Computed values

Compound, Symmetry, System, Method, Result
triclinic Ag2 S1 Te2, P-1, "bismuth substitutional on tellurium (next to 3 Ag and 1 Te), 1 in every 12 substituted", HSE03, density of states within about 0.4 eV of the Fermi level 0.338 states/eV per atom
hexagonal Ba1 Li1 P1, P6_3/mmc, "neutral fluorine interstitial defect, 24-atom supercell, elemental reference states", SevenNet-0 (machine-learned potential), formation energy -4.20 eV
IrNiGe2Si2, R-3m, -, DFT (r2SCAN), density of states within about 0.4 eV of the Fermi level 0.281 states/eV per atom
triclinic As2 S1 Te2, P-1, -, r2SCAN+D3(BJ), calculated smallest direct gap 0.361 eV
Ru5Ni2, R-3m, "(11-20) surface, 6.6 Å film", DFT-PBEsol, work function 4.56 eV
Pt8PdAl2, P-1, "neutral Pt vacancy (site 4 of 4), 33-atom cell, from the pure elements", r2SCAN+rVV10, formation energy 1.47 eV
tetragonal Be1 N2 O1 Sr3(1 1 0) slab, P4/mmm, 10.6 Å thick film, BEEF-vdW, ionization potential 3.08 eV
cubic I1 K2 La1 O6, Fm-3m, -, DFT-PBEsol, shear modulus (Hill average) 56.77 GPa; Young's modulus (Hill average) 145.9 GPa; elastic constant C11 243.2 GPa; elastic constant C12 48.25 GPa